First-principles data

Task: estimate the DFT-LDA result for the (001) face of cubic In (I-43d, No. 220) (film 7.3 angstroms in thickness) (remark: doubtful).
Answer: density of states within about 0.2 eV of the Fermi level 0.484 states/eV per atom

Q: What does GGA-PBE give for the (100) face of orthorhombic CuO3Sr2 (Immm, No. 71) (film 7.1 angstroms in thickness)?
A: The work function is 2.62 eV.

Q: What does SCAN give for the (11-20) surface of Hg3S2Te (P3m1) (8.8 Å film)?
A: The ionization potential is 5.44 eV.

Task: estimate the GGA-PBEsol result for the (110) face of orthorhombic Ge4NbTi (F222, No. 22) (film 4.3 angstroms in thickness).
Answer: work function 4.42 eV

Task: estimate the MACE-MPA-0+D3(BJ) (machine-learned potential) result for monoclinic Pt2S3Se3Sn (Cm, No. 8) (remark: without LO-TO splitting).
Answer: highest zone-center phonon 326 cm-1

Q: What does SevenNet-l3i5 (machine-learned potential) give for the (100) face of orthorhombic GeNi2Si (Pmn21, No. 31) (film 10.2 angstroms in thickness)?
A: The surface energy is 1.40 J/m2.

Task: estimate the optB88-vdW result for a Br_S center (site 3 of 3) in trigonal Hf3S3Se7Zr2 (P3m1, No. 156) (site fraction 1/9) (remark: doubtful: the moment doesn't fit the electron count, so bands are partly filled on this k-mesh).
Answer: computed gap between filled and empty levels 0.000 eV

Task: estimate the r²SCAN result for the (110) face of cubic Fe2ScTa (Fm-3m, No. 225) (film 8.6 angstroms in thickness) (remark: doubtful).
Answer: density of states within about 0.2 eV of the Fermi level 0.869 states/eV per atom

Q: What does r²SCAN give for the (10-10) face of wurtzite MgS (P63mc, No. 186) (film 13.9 angstroms in thickness)?
A: The electron affinity is 2.72 eV.

Task: estimate the GGA-PBE result for a (110) surface slab of AlCo2Ga (thickness ≈ 8 Å, In substituted for the outermost Al).
Answer: work function 4.54 eV

Q: What does GGA-PBE give for the (100) face of rutile O2W (film 10.0 angstroms in thickness)?
A: The surface energy is 1.49 J/m2.

Q: What does GGA-PBEsol give for the (001) face of theta-Al2O3 (C2/m, No. 12) (film 21.9 angstroms in thickness)?
A: The ionization potential is 6.63 eV.

Q: What does GGA-PBEsol give for a Va_Ga× center (next to 2 As and 2 P) in monoclinic AlAsGa2P2 (Cm, No. 8) (36-atom simulation cell)?
A: The mean outward shift of the defect site's first shell of neighbours is -0.215 Å and the largest shift of a host atom is 0.281 Å.

Q: What does GGA-PBE give for the (010) surface of FeNiB2 (Amm2) (4.4 Å film)?
A: The magnetic moment is 0.44 μB/atom.

Task: estimate the r²SCAN result for the (11-20) surface of Si2CGe (P3m1) (5.2 Å film).
Answer: work function 4.75 eV

Task: estimate the DFT-LDA result for cubic BrCl3Li4 (Pm-3m, No. 221).
Answer: bulk modulus 38 GPa